DFT results

crystal; space group; experimental value; theory; static εr
wurtzite zinc(II) oxide; P63mc; static permittivity 8.5 (wurtzite, averaged); revPBE+D3; 10.1